Simulation summary

W5Mn3 (P4/mmm) | PET-OMat-S (machine-learned potential) | formation energy: 0.14 eV/atom
CdTe2Zn (Pna21, No. 33), uniaxial strain ∥ [001]: -2.4% | BLYP+D3(BJ) | hole mass (harmonic mean over directions): 0.178 m_e